| compound | symmetry | case | method | remark | defect formation enthalpy ΔH$_{f}$ [eV] |
|---|---|---|---|---|---|
| trigonal Hf$_{2}$TaS$_{2}$Se$_{4}$ | P3m1, trigonal | neutral vacancy on the selenium sublattice (site 4 of 4), 36-atom supercell, referenced to the pure elements | rVV10 | - | 2.12 |
| RbKAuSb | P21/m | neutral Au-on-K antisite, 32-atom cell, from the pure elements | MACE-MPA-0 (machine-learned potential) | - | 0.76 |
| monoclinic HfMoPt$_{4}$Si$_{6}$ | Pm, monoclinic | neutral vacancy on the platinum sublattice (site 1 of 4), 24-atom supercell, referenced to the pure elements | OFR2 | doubtful: it includes the strain energy of another functional's geometry | 2.91 |
| orthorhombic Zr$_{3}$TaSi$_{2}$ | Fmm2, orthorhombic | neutral vacancy on the silicon sublattice, 36-atom supercell, referenced to the pure elements | PET-OMAD-S (machine-learned potential) | - | 3.49 |